Simulation summary

At the r2SCAN level, an O atom (bonded to 3 In; 3.47 Å from the defect) at an O vacancy (charge +2; the missing O was bonded to 2 In and 1 Ga; nearest metals Ga at 1.7 Å, In at 2.5 Å, In at 2.7 Å, Zn at 3.1 Å and In at 3.4 Å) in InGaZnO4 (amorphous, low density, 4.75 g/cm³) (remark: not checked against measurements; a learned potential made the glass; without the cell's charged background, about 0.2 eV higher per unit of positive charge; with the core hole its sign may differ) shows an initial-state oxygen 1s core-electron binding energy minus its mean value in the film without defects of 0.05 eV and an initial-state O 1s core-level shift (CLS) from the same atom's binding energy in the pristine structure of 0.35 eV.